Computed values

hydroxylated monoclinic HfO2(001) surface (7.6 bridging OH/nm²), C atom (in C11H24HfN3; bonded to 3 H and N; C-N 1.46 Å; one of 4 alike) of reacted HfCp(NMe2)3 (turned into C11H24HfN3 (with H from the slab, on Hf and O)), adsorbate coverage of 0.95 per nm² by r²SCAN on r²SCAN+rVV10 geometries (remark: other products may be lower) -> ground-state Bader charge of C 0.40 e, C Bader charge (core-hole state, incl. hole charge) -0.76 e, number of electrons gained by the adsorbate on core-hole formation from Bader analysis, which overestimates the charge transfer 0.12, max–min spread in initial-state C 1s chemical shifts among like atoms 0.43 eV
diamond cubic Si in Fd-3m, C on Si's site next to C on Si's site, net spin 0 μB at charge 0 and 1 μB at charge -1 by HISS (remark: the spin is unsure; may be a broken-symmetry spin state; the pair isn't bound at some charges; such values missed their lab check) -> photoluminescence linewidth at 0 K for recombination of a conduction-band electron with the defect in charge state 0 0.16 eV, emission linewidth at 0 K for hole capture by the -1 charge state 0.18 eV
cubic yttrium oxide, zirconium–calcium complex (Zr(Y)–Ca(Y)), charge -1, spin 1/2, on the Y site with 6 O at a mean 2.28 Å and the Y site with 6 O at a mean 2.28 Å, about C1 symmetry, nucleus: Zr with 6 O at 2.14 to 2.29 Å, part of the defect and with the most spin by r²SCAN on HSE06 geometries (remark: hardly checked against measurements for such a metal; the isotropic part lacks core polarization; in a test radical the isotropic part was over 25% off the all-electron value) -> ⁹¹Zr anisotropic hyperfine coupling constant b (A∥ = a + 2b) -8.99 MHz
amorphous Ga2O3, O atom (of a hydroxyl; neighbours Ga at 2.05 Å (which has 6 O), Ga at 2.12 Å (5 O), Ga at 2.19 Å (5 O); H at 0.979 Å; 0.98 Å from the defect) at interstitial H (charge +1; as a hydroxyl; nearest metals Ga at 2.5 Å, Ga at 2.5 Å, Ga at 2.6 Å, Ga at 2.8 Å and Ga at 2.8 Å) by r²SCAN ΔSCF (remark: a learned potential made the glass; without the cell's charged background, about 0.2 eV higher per unit of positive charge) -> O 1s core-level shift (CLS) from the mean O binding energy in the pristine film 1.17 eV
monoclinic GaAl7N8 in Cm, cerium replacing gallium, alloy with ordered site occupancies by HSE -> nearest-neighbor Ce-N distance (charge state +1) 2.14 Å, magnitude of the Ce displacement from its lattice site for defect charge +1 0.06 Å, nearest-neighbor Ce-N distance (charge state 0) 2.23 Å, magnitude of the Ce displacement from its lattice site for defect charge 0 0.02 Å
rhombohedral indium gallium zinc oxide in R3m, antimony replacing gallium, ordered host, 1×10²⁰ defects per cm³ in charge state 0 by r²SCAN + T-matrix and Boltzmann transport (remark: this method missed its lab check; the real, disordered material conducts heat much less well; rough, as an atom is too loosely held to be harmonic) -> κ_L ∥ c at 300 K 10.5 W/(m·K)
a-InZnO (In:Zn = 5:1), In atom (bonded to 6 O at 2.07 to 2.28 Å), pristine, quenched model 3 by r²SCAN with semicore states (remark: such values missed their lab check, which had only other elements; a learned potential made the glass; the sign means little, as η is near 1) -> indium-115 quadrupolar coupling C_Q 162 MHz
Si2H6* → 2 SiH3* reaction on silicon-terminated NbSi2(10-12) carrying a 3.9 nm⁻² N(CH3)2 precoverage, supercell area of 1.53 nm² by harmonic transition-state theory on optB88-vdW//rev-vdW-DF2 (remark: the same calculation in rev-vdW-DF2 missed its lab check on clean surfaces' barriers; the layer rearranges into a higher form than its reference, and a lower one may exist; an adsorbed state may be short-lived; an earlier saddle may be higher) -> log10 of the forward rate constant in s⁻¹ at 200 °C 8.3, log10 of the forward rate constant in s⁻¹ at 300 °C 8.9, log10 of the forward rate constant in s⁻¹ at 400 °C 9.3
hexagonal molybdenum phosphide in P-6m2, Nb solute, element-rich limits at μ_i = μ_i(pure element) or where a vacancy formation energy reaches zero, other compounds neglected by r²SCAN (remark: this method missed its lab check; this route is in doubt) -> activation energy for Mo-vacancy-mediated diffusion at equilibrium under Mo-rich conditions, referenced to the most stable site 6.35 eV, P-rich equilibrium activation enthalpy of diffusion via V_Mo, with its most stable site as the zero of energy 4.94 eV
the aqueous cleavage of the Hf-O bond of Hf(OH)3-OY(OH)2(H2O) (a cluster model of doped or mixed HfO2) by F⁻, 3 further explicit waters, etchant at 1 mol/L, a path on which the metal first binds the new group by r²SCAN-D4/SMD//B3LYP-D4 (remark: this method missed its lab check; the metal has fewer neighbors than in many solids, so may react far more easily than its film; the metal may hold too few waters; ωB97M-V's barriers on metals are below measured ones; forms with a further bridge, which can be much lower, were left out) -> Gibbs free energy barrier at 25 °C (largest rise from the reactants or any preceding minimum) 46.1 kJ/mol, log10 of the Eyring rate constant per bond (s⁻¹) at 25 °C and 1 M etchant 4.7
adsorbate-free Cu(100), N atom (in C6H18N3Sn; bonded to 2 C and Sn; one of 2 alike) of reacted Sn(NMe2)4 (split into C6H18N3Sn (on Cu) and C2H6N (on Cu)), adsorbate coverage of 0.99 per nm² by RPBE ΔSCF on r²SCAN+rVV10 geometries (remark: its lab check passed, but had no case like this; other products may be lower) -> BE(N 1s) relative to the Fermi edge with single-line experimental calibration 397.58 eV
gaseous CF3CH2OH, name: 2,2,2-trifluoroethanol by binary-encounter-Bethe (BEB) theory on G0W0 levels//ωB97X-D3(BJ) (remark: this method missed its lab check) -> total electron ionization (EI) cross-section maximum 9.25 Å²
a-InGaZnO (In:Ga:Zn = 1:3:2), Zn atom (bonded to 4 O; to 5 O without the defect; 2.38 Å from the defect) at an O vacancy (charge +2; the missing O was bonded to 1 In, 2 Ga and 1 Zn; nearest metals In at 2.0 Å, Ga at 2.3 Å, Zn at 2.4 Å, Ga at 2.4 Å and In at 2.7 Å) by r²SCAN (remark: such values missed their lab check; a learned potential made the glass; includes a lasting rearrangement of the glass) -> C_Q(⁶⁷Zn) 28.1 MHz, asymmetry parameter η of the electric field gradient tensor 0.39
sapphire (alumina), vacancy–zinc complex (V(O)–Zn(Al)), charge 0, spin 1/2, about C1 symmetry, nucleus: Al with 5 O at 1.79 to 1.98 Å, 2.79 Å from the atom with the most spin by PBEsol on HSE06 geometries -> ²⁷Al quadrupolar coupling constant 5.74 MHz, local spin population from Voronoi analysis 0.079 electrons
a-InGaZnO (In:Ga:Zn = 2:1:2), O atom (bonded to 1 In, 1 Ga and 1 Zn; to 2 In and 1 Ga without the defect; 2.71 Å from the defect) at an O vacancy with one H 2.2 Å away (charge -1; as H on metal; the missing O was bonded to 3 In and 1 Ga; the metals nearest to the vacant site are Ga at 1.6 Å, In at 2.2 Å, In at 2.5 Å, In at 2.5 Å and Ga at 3.4 Å) by HSE06 on r²SCAN geometries (remark: such values missed their lab check; a learned potential made the glass; it may ionize in a larger cell; metals trap two of the electrons, and in HSE06 such forms are almost never as stable as charge +1) -> C_Q (e²qQ/h) of ¹⁷O -4.29 MHz
substitutional Sb on a Si site at the C54 TiSi2(001)/bilayer graphene coincidence interface, substituting on the most open Si site, one solute atom per 0.59 nm², matched at 1:4 surface cells, rotated by 0.1°, graphene strained by -2.8% and -3.4%, with a the shortest axis and c the longest by r²SCAN+rVV10 (remark: not checked against measurements; an idealized interface, with no sites tried inside the graphene) -> impurity segregation energy with respect to a substitutional lattice site in bulk TiSi2 (negative if bound) -1.44 eV